Simulation summary

| Formula | Symmetry | System | Method | 50% quantile of the κL-weighted phonon frequency distribution for a 100 nm grain size [cm-1] | 90% quantile of the κL-weighted phonon frequency distribution for a 100 nm grain size [cm-1] |
|---|---|---|---|---|---|
| HgGa4Sb4Te | R3m | at 600 K | r2SCAN+rVV10 | 58 | 94 |